{"compound": "Ba2LaCu3O7", "space_group": "Pmmm", "system": "-3% biaxial strain in the (001) plane", "method": "r2SCAN meta-GGA", "theoretical bandgap [eV]": 0.0}
{"compound": "LiScS2", "space_group": "P-6m2", "method": "GW (G₀W₀@PBE)", "theoretical bandgap [eV]": 2.5}